compound & symmetry & system & theory & remark & result & measured \\
\hline
hafnium zirconium tantalum nitride (Hf$_{3}$Zr$_{2}$TaN$_{6}$) & P3m1, trigonal & - & WC & - & density of states within about 0.4 eV of the Fermi energy 0.284 states/eV per atom & - \\
lanthanum cobaltite (LaCoO$_{3}$) & Pnma, orthorhombic & (001) surface plane, film thickness 8.1 Å & DFT-r2SCAN & - & E$_{surf}$ 1.29 J/m2 & - \\
hexagonal Ni$_{3}$Sn (10$\bar{1}$0) surface & - & film thickness 13.6 Å & r²SCAN+rVV10 & doubtful: it includes the strain energy of another functional's geometry & E$_{surf}$ 1.77 J/m2 & - \\
strontium magnesium bismuth phosphide (Sr$_{4}$Mg$_{2}$Bi$_{3}$P) & Cm, monoclinic & - & DFT-r2SCAN & - & electron effective mass m* 0.14 m_0 & - \\
Ga2AlN2P & P63mc & neutral Al vacancy, 36-atom cell & DFT (LDA) & - & density of states within about 0.4 eV of the Fermi energy 0.194 states/eV per atom & - \\
monoclinic zinc molybdate & - & - & r²SCAN+SOC & - & computed maximum gap around the Fermi energy 2.525 eV; computed electronic gap between occupied and empty levels 2.525 eV & band gap = 3.22 eV (wolframite) \\
CsRbAuP & P21/m & Ba substituting for Rb, 1 in 8 & DFT-r2SCAN & doubtful & substitution energy 0.02 eV & - \\
Ca-Al-Sn compound Ca$_{4}$AlSn$_{3}$ & C2/c, monoclinic & Sc$_{\mathrm{Ca}}$, substitution level 1/16 & HSE12 & - & density of states within about 0.4 eV of the Fermi energy 0.199 states/eV per atom & - \\
Co3Zn & P-6m2 & (11-20) surface, 6.3 Å film & DFT-PBEsol & - & E$_{surf}$ 2.41 J/m2 & - \\
lanthanum ruthenium nickel silicide (La$_{2}$RuNi$_{3}$Si$_{4}$) & P$\bar{4}$m2, tetragonal & Pd$_{\mathrm{Ru}}$, substitution level 1/4 & AM05 & doubtful: it includes the strain energy of another functional's geometry & substitution energy -0.11 eV & - \\
hafnium zirconium titanium sulfide (Hf$_{2}$ZrTiS$_{8}$) & Pm, monoclinic & - & HSE06+D3 & - & atomic volume 22.0 Å^3/atom & - \\
calcium platinum germanide (CaPtGe) & P31m, trigonal & neutral Pt$_{\mathrm{i}}$, 27-atom supercell & TM & - & density of states within about 0.4 eV of the Fermi energy 0.362 states/eV per atom & - \\
Ti-Al compound Ti$_{4}$Al$_{5}$ & I4/mmm, tetragonal & - & DFT-HSE06 & - & density of states within about 0.2 eV of the Fermi energy 0.562 states/eV per atom & - \\
vanadium palladium antimonide (VPd$_{6}$Sb) & P4/mmm, tetragonal & neutral Vac$_{\mathrm{Pd}}$ (next to 8 Pd and 4 Sb), 32-site supercell, all Δμ = 0 relative to the elemental phases & DFT-PBEsol & - & energy of formation 0.95 eV & - \\
V-Ir-Al compound VIrAl$_{2}$ & Fm$\bar{3}$m, cubic & - & HLE17 & - & computed band gap E$_{g}$ 0.00 eV & - \\
rhombohedral bismuth telluride & R$\bar{3}$m, rhombohedral & free-standing 2D crystal, 1 layer thick & r²SCAN+rVV10 & - & E$_{vac}$ − E$_{VBM}$ 5.63 eV & Bi2Te3 (R-3m): ionisation energy = 5.3 eV (photoemission threshold) \\